Simulation summary

We ran HSE06 hybrid DFT on In substituting for V in B2 VRu [Pm-3m] (25% In) and found that its DOS within ~0.4 eV of E_F is 0.354 states/eV per atom, its spin polarization near E_F is 66.58 %, its total spin magnetic moment of the cell is 2.09 Bohr magnetons and its maximum site-projected spin moment is 1.344 Bohr magnetons.
When the (001) surface of rock-salt AmP (11.2 Å film) is calculated with MS-B86bl, the DOS within ~0.2 eV of E_F is 1.621 states/eV per atom, the spin polarization near E_F is 99.96 % and the maximum site-projected spin moment is 6.213 Bohr magnetons.
We ran HISS on the (111) surface of Y6Al2O [Fm-3m] (16.4 Å film) and found that its theoretical bandgap is 0.0 eV.
When rhombohedral Ca4Pt2Pd [No. 166] is calculated with DFT (PBEsol), the volume per atom is 23 Å^3/atom.
When SnSi8C [Cm] is calculated with MACE-MPA-0 (machine-learned potential), the formation enthalpy is 0.2 eV per atom.
We ran HSE12 on V_Ru^0 in tetragonal Nb2RuIr9 [No. 123] (48-atom cell) and found that its DOS within ~0.4 eV of E_F is 0.413 states/eV per atom.
When the (11-20) surface of Pt2CuZn [R-3m] (8.3 Å film) is calculated with DFT-LDA (remark: doubtful: it includes the strain energy of another functional's geometry), the specific surface energy is 2.1 J m-2.
We ran r2SCAN meta-GGA on Sn_Ga in hexagonal MgPd2Ga [No. 194] (1 in 8) and found that its DOS within ~0.4 eV of E_F is 0.383 states/eV per atom.